transition-state theory on r2SCAN+rVV10 (no better than guessing on published processes) gives the initial uptake of tetrakis(dimethylamido)hafnium after the inhibitor 3-hexyne (100 Pa; a layer with a one-molecule gap in each cell wherever it stays) on adsorbate-free W(110) against model SiOCH (methylated a-SiO2, 2.8 Si-bound CH3 and 1.4 OH per square nanometre) (precursor at 10 Pa) (remark: this method missed its lab check on sticking probabilities; first steps on ideal surfaces, not a film's selectivity; one patch of a glass that a learned potential made; the slab may have a lower form; this approach missed its lab check on selectivity; uptake on SiOCH may be too high; uptake on W(110) is rough) a log10(R_W(110)/R_SiOCH) for uptake at 150 °C of -7.4, a log10(R_W(110)/R_SiOCH) for uptake at 250 °C of -8.1 and a log10(R_W(110)/R_SiOCH) for uptake at 350 °C of -8.4.